## Mg-doped monoclinic ZrO2 (P21/c) with Mg on 3.12% of cation sites and charge-compensating vacancies on 1.56% of O sites, in-plane lattice fixed to the polar phase's (111) plane at +3% biaxial strain, most stable orientation of this phase, one Zr31MgO63 special quasirandom structure
r2SCAN+rVV10 results
mean Born charge of magnesium: 2.30 e
mean Born charge of zirconium: 5.28 e
mean Born charge of oxygen: -2.63 e

## polar Pca2₁ Hf0.5Zr0.5O2 containing Mg on 3.12% of cation sites together with compensating O-site vacancies on 1.56% of O sites, film orientation (111), +3% biaxial strain, Zr16Hf15MgO63 simulation cell, one quasi-random structure
r2SCAN+rVV10 results
mean Born charge of magnesium: 2.26 e
mean Born charge of hafnium: 5.21 e
mean Born charge of zirconium: 5.29 e
mean Born charge of oxygen: -2.62 e